Simulation summary

Formula & Functional & Remark & ΔE$_{v}$ (film relative to the substrate) [eV] & ΔE$_{c}$ (film relative to the substrate) [eV] & experiment \\
\hline
I-42d CuAlSe2(110) on I-42d ZnSiAs2(110) & HSE06 hybrid DFT & not checked against measurements & -0.55 & 0.07 & - \\
CuAlS$_{2}$ (110)/Si (110), fit 2 & r2SCAN+rVV10 with dielectric-dependent hybrid r2SCAN band edges & not checked against measurements & -1.34 & 0.98 & - \\
C2/m ZnV2O6(10-1) on I4/mmm XeF2(110) & r2SCAN+rVV10 with HSE06 band edges & - & 0.03 & -0.27 & - \\
CrBr$_{3}$ (0001)/Mg$_{2}$Ge (110) & r2SCAN+rVV10 with HSE06 band edges & - & -2.28 & 0.30 & - \\
P42/nmc ZrO2(100) on P63mc AlN(11-20) & r2SCAN+rVV10 with HSE06 band edges & - & -1.68 & -1.63 & - \\
Ca$_{3}$Ti$_{2}$O$_{7}$ (100)/InGa$_{3}$N$_{4}$ (010) [wurtzite (11-20)] & r2SCAN+rVV10 with HSE06 band edges & - & -2.38 & -0.54 & - \\
F-43m CuI(100) on F-43m ZnTe(100), fit 2 & r2SCAN+rVV10 with HSE06 band edges & not checked against measurements & 0.31 & 0.83 & - \\
PdF$_{4}$ (010)/monoclinic ZrO$_{2}$ (110) & r2SCAN+rVV10 with HSE06 band edges & - & -1.15 & -3.39 & - \\
Sr$_{3}$P$_{4}$ (010)/BaSe$_{3}$ (101) & r2SCAN+rVV10 with HSE06 band edges & - & 0.95 & 0.60 & - \\
I-42m Cu2CdSiTe4(001) on P212121 As2O5(100) & r2SCAN+rVV10 with HSE06 band edges & - & 2.69 & 0.04 & - \\
monoclinic Ga$_{2}$O$_{3}$ (100)/Si (100) & r2SCAN+rVV10 with dielectric-dependent hybrid r2SCAN band edges & this method missed its lab check & -4.01 & 0.36 & the interface of Si with Ga2O3 (amorphous): valence band offset = 3.5 eV (Si's edge is the higher, amorphous Ga2O3, by PLD, XPS Kraut method), conduction band offset = 0.2 eV (Ga2O3's edge is the higher, amorphous Ga2O3, by PLD, XPS Kraut method) \\
MgSiAs$_{2}$ (110)/AgGaS$_{2}$ (110) & r2SCAN+rVV10 with dielectric-dependent hybrid r2SCAN band edges & not checked against measurements & 0.87 & 0.20 & - \\
Pnna GeAsSe(001) on I-42m Cu2ZnGeS4(001) & r2SCAN+rVV10 with HSE06 band edges & - & -1.13 & -0.51 & - \\
LaFeO$_{3}$ (001)/MgSe (100) & r2SCAN+rVV10 with HSE06 band edges & - & -1.58 & -0.46 & - \\
R-3c ZnCO3(10-14) on Pnma GeSe(100) & r2SCAN+rVV10 with HSE06 band edges & - & -3.30 & 1.21 & - \\
BaAgP (10$\bar{1}$0)/ZrSiO$_{4}$ (110) & r2SCAN+rVV10 with HSE06 band edges & - & 5.02 & -0.73 & - \\